Computed values

[HLE17] PdAu2Zn2 (R-3m): density of states within about 0.2 eV of the Fermi level = 0.244 states/eV per atom
[r²SCAN+SOC] Cu-Au-Ag compound Cu2Au2Ag (C2/c, monoclinic), +1.5% equibiaxial strain in (001), other strain components zero: density of states within about 0.2 eV of the Fermi level = 0.276 states/eV per atom